{"formula": "TiPtPd2Si4", "sg": "Pm", "case": "Pd_Ti (q = 0), 32-atom supercell, referenced to the pure elements", "xc": "PET-MAD-S 1.6 (machine-learned potential)", "E_f [eV]": 0.81}
{"formula": "LiAgAu2I8", "sg": "P-1", "case": "Ag_Au (q = 0) (site 1 of 2), 24-atom supercell, referenced to the pure elements", "xc": "PET-OMat-S+D3(BJ) (machine-learned potential)", "E_f [eV]": 0.09}
{"formula": "CdZnS2", "sg": "P3m1", "case": "neutral Cd vacancy (site 3 of 4), 48-atom cell", "xc": "LDA", "remark": "doubtful: the moment doesn't fit the electron count, so bands are partly filled on this k-mesh", "net spin magnetisation per cell [μB]": 1.54, "largest local spin magnetic moment μ_spin [μB]": 0.344}
{"formula": "Fe4Co", "sg": "C2/m", "case": "(100) surface, 17.1 Å film", "xc": "PBEsol", "surface energy per unit area [J m⁻²]": 3.02}